r2SCAN+rVV10 with HSE06 band edges run on hexagonal Cr₂AlC(0001) on top of tetragonal Cu₂CdSiTe₄(110) (remark: this method failed a lab check: a barrier's change between two metals on one substrate) finished: Schottky barrier Φ_n = 0.524 eV, Schottky barrier Φ_p = 0.616 eV
r2SCAN+rVV10 with HSE06 band edges run on MgCO₃(101̄4)/Bi(0001) interface finished: Schottky barrier Φ_n = 2.84 eV